DFT (r2SCAN) run on Zr2FeNi6 [C2/m], (20-1) surface finished: surface energy σ = 2.24 J/m²
DFT (r2SCAN) run on Ag3SbO4 [P4122] finished: lowest r2SCAN phonon frequency among zone-center optical and cell-doubling modes = -23 cm⁻¹
DFT (r2SCAN) run on Ta4Co2C [No. 227] finished: maximum magnetic moment on an individual atom = 1.39 μB, magnetization = 0.39 T, absolute DOS spin polarization at E_F = 17 %, energetic preference for ferromagnetism over the lowest-lying alternative ordering = 25 meV per magnetic atom
r2SCAN+rVV10 run on Zn2SiSe4 [I-42m] finished: lattice thermal conductivity along the a axis at 300 K from the Boltzmann transport equation with r2SCAN = 6.54 W m-1 K-1, r2SCAN lattice thermal conductivity κ_L in the b direction at 300 K from the phonon Boltzmann equation = 6.54 W m-1 K-1, lattice thermal conductivity along [001] at 300 K obtained by solving the BTE with r2SCAN force constants = 10.01 W m-1 K-1, phonon mean free path at 50% cumulative lattice thermal conductivity at 300 K (BTE, r2SCAN) = 90.1 nm, average lattice thermal conductivity κ_L at 300 K without isotope scattering (Boltzmann transport equation, r2SCAN) = 7.93 W m-1 K-1, proportion of heat-carrying phonon scattering due to four-phonon interactions in an r2SCAN BTE calculation at 300 K = 8.9 %
HSE06, on the structure from r2SCAN run on MgFeGaO4 [Imma] finished: optical permittivity ε_opt = 3.80
hybrid DFT (HSE06) run on lanthanum copper oxytelluride (LaCuOTe) [No. 129] finished: calculated smallest direct gap = 2.29 eV, calculated energy gap including spin-orbit interaction = 2.06 eV, theoretical density = 6.99 g/cm3, energy above the convex hull of competing phases = -20 meV/atom; vs lab value: band gap = 2.31 eV (P4/nmm, 298 K, bulk), band gap = 2.4 eV (indirect)
r2SCAN+U run on perovskite gadolinium manganite finished: theoretical density = 7.41 g/cm3, energy above the convex hull of competing phases = -40 meV/atom
r2SCAN+rVV10 run on SbTe2(11-22) surface [No. 164] finished: surface energy σ = 0.25 J/m²